{"formula": "IrO₂", "sg": "P4₂/mnm", "case": "Cu dissolved, rich limits set by the pure elements or spontaneous vacancies, ignoring other compounds", "xc": "RPBE on r2SCAN geometries", "remark": "the same calculation in r2SCAN missed its lab check; a structure wasn't relaxed in its final electronic state; this route is in doubt", "Ir-rich equilibrium activation enthalpy of diffusion via V_Ir, with its most stable site as the zero of energy [eV]": 6.16, "equilibrium Ea for Ir-vacancy-assisted diffusion from the ground-state site, O-rich [eV]": 4.34}